Formula  Space group  Case  Method  Remark  Cell spin magnetic moment [Bohr magnetons]  Maximum spin magnetic moment on a single atom [Bohr magnetons]
NiCa4O6  R-3c, rhombohedral  point defect Sc_{Ca} (8-fold site), 6.25% Sc substitution  DFT-PBEsol  -  1  0.323
MgO  Fm-3m, cubic  point defect Cr_{Mg}, 1 out of 27  r²SCAN+rVV10  -  4  3.312
Hf4S2Se5Te  Pm, monoclinic  neutral point defect V_{Te}, 48-site supercell  rMS-RPBEl  doubtful  0.359  0.061
2H-SnS2  P-3m1  N substituting for S, 1 in 18  HSE06@PBE  doubtful: a single step from semilocal orbitals may not be sound here  1  0.256
HfSe  I4_1md, tetragonal  point defect Bi_{Hf}, 1 out of 18  DFT (LDA)  doubtful  0.406  0.039
Zn3Ga2Ge3N8  P-4  neutral Ga vacancy (site 2 of 2), 32-atom cell  DFT-r2SCAN  -  3  0.453
Rb2AgCl7  C2/m  neutral Rb vacancy, 40-atom cell  DFT-PBEsol  doubtful: the moment doesn't fit the electron count, so bands are partly filled on this k-mesh  0.509  0.063
ZnHgC4N4Se4  P1, triclinic  neutral point defect N_{i}, 28-site supercell  DFT-r2SCAN  doubtful: it relaxed to a cell whose proportions differ from the given one's by over 8%  1  0.230